DFT results

The As–N complex (As_{Si}–Nᵢ) in diamond cubic Si (total magnetic moment 1 μB for q = +1 and 0 μB for q = 0) was studied in r²SCAN + one-dimensional multiphonon theory with HSE06 coupling (remark: one charge is never the lowest (negative U); one charge would lose its carrier to a band; such values missed their lab check badly, and real capture can be far faster), where its direct multiphonon hole capture cross-section at 300 K, charge state 0 equals 2.9e-17 cm². The Ga–vacancy complex (Ga_{Zn}–Vac_{In}) in monoclinic ZnGaInO₄ (#10) (cation-ordered structure, In site coordinated by 6 O, average distance 2.19 Å, total magnetic moment 1 μB for q = -1 and 0 μB for q = -2) was studied in DD-r²SCAN + one-dimensional multiphonon theory with HSE06 coupling (remark: such values missed their lab check badly, and real capture can be far faster), where its direct multiphonon electron capture cross-section at 300 K, charge state -1 equals 9e-19 cm². The Al–Li complex (Al_{Ga}–Li_{Ga}) in hexagonal GaN (total magnetic moment 3 μB for q = +1 and 2 μB for q = 0) was studied in HISS + one-dimensional multiphonon theory with HSE06 coupling (remark: the same atoms are lower as another defect; the spin is unsure; such values missed their lab check badly, and real capture can be far faster), where its direct multiphonon hole capture cross-section at 300 K, charge state 0 equals 5.7e-15 cm². Within HISS + one-dimensional multiphonon theory with HSE06 coupling, Hg replacing Al (Hg_{Al}) in alpha-Al₂O₃ (#167) (total magnetic moment 1 μB for q = -2 and 0 μB for q = -3) (remark: such values missed their lab check badly, and real capture can be far faster) is found to have a direct multiphonon electron capture cross-section at 300 K, charge state -2 of 2e-17 cm².